Within HSE, CaLaNS (Pnma) is found to have a calculated least direct gap of 2.17 eV.
Within r²SCAN, CsMoF4 (P4/mmm) is found to have a density of 4.44 g/cm³, an energy above competing phases of 31 meV/atom and a cohesive energy of 4.42 eV/atom.
Within HSEsol, AgKTe (P63/mmc, #194) is found to have a calculated band gap of 1.29 eV.
Within r²SCAN, Ti8Ge (P-62m, #189) is found to have a density of 4.96 g/cm³, an energy above competing phases of 70 meV/atom, a cohesive energy of 4.75 eV/atom and a states at Fermi level of 0.93 per eV per atom.
CaLu4Si3 (P-6c2) was studied in r²SCAN, where its net magnetic moment equals 0.00 μB per atom.
Within GGA-PBE, Cs7Rb3Se5 (I-4m2) is found to have a density of 3.55 g/cm³, an energy above competing phases of 6 meV/atom and a cohesive energy of 2.43 eV/atom.
Co6YLuB4 (P6/mmm, #191) was studied in r²SCAN, where its shear modulus equals 141 GPa and its Young's modulus equals 348 GPa.
Within r2SCAN+rVV10, AgLi5S3 (Imm2, #44) is found to have a volume of 15.9 Å³ per atom.